According to GGA-PBEsol, a neutral Mg vacancy (next to 12 Co and 4 Mg) in Mg3HfCo8 [P3m1] (36-atom cell, from the pure elements) has an energy of formation of 2.50 eV.
According to WC, a neutral indium vacancy (VIn) (site 1 of 3) in Al₅In₃P₆Sb₂ [Cm] (48-atom cell, from the pure elements) (remark: doubtful: it includes the strain energy of another functional's geometry) has an energy of formation of 2.83 eV.
According to r²SCAN+D3(BJ)-ATM, the neutral titanium self-interstitial (Tiᵢ) in titanium monotelluride [P4/nmm] (32-atom cell, Te-rich) has an energy of formation of 3.52 eV.
According to MACE-MPA-0 (machine-learned potential), a neutral Sn vacancy in Na2MnSnSe4 [I-4] (32-atom cell, from the pure elements) has an energy of formation of 2.79 eV.